Simulation summary

Fe3Ga (Pm-3n), Cr substituting for Fe, 1 in 24 by r²SCAN (remark: doubtful) → cell parameter a 4.627 Å, mean dopant–neighbour distance over the 14 closest atoms 2.708 Å, ΔV/V (per-atom volumes) 0.475 %
FrScSe2 (P63/mmc) by GGA-PBEsol → B0 42 GPa
MnCoPtGa, (110) film, about 8 Å thick, with Fe for the outermost Co by SOGGA → work function φ 4.8 eV
CuIn (I4/m), neutral He interstitial, 24-atom cell, In-rich by r²SCAN+SOC (remark: doubtful: it includes the strain energy of another functional's geometry) → energy of formation 0.9 eV
BaIn5Rh2 (Immm) by GGA-PBEsol → DOS within ~0.2 eV of EF 0.503 states/eV per atom, shear modulus (VRH average) 26.03 GPa, Young's modulus (Voigt–Reuss–Hill average) 68.89 GPa, ν (Hill average) 0.323, longitudinal wave velocity of the polycrystalline aggregate 3.502 km s⁻¹, polycrystalline shear wave velocity 1.789 km s⁻¹
Ba2CuH6 (I4/mmm) by r²SCAN → cell parameter a 4.023 Å, lattice parameter c 14.86 Å, density 4.754 g/cm³, average nearest-neighbor distance ⟨dNN⟩ 2.119 Å, average nearest-neighbor distance around Cu (CN = 2) 1.562 Å
HgMgTe2 (I-42d) by N12 → elastic-constant Debye temperature TD 155.5 K
YAu2Al4Si (P4/nmm) by r²SCAN → cell parameter a 5.921 Å, lattice parameter c 8.405 Å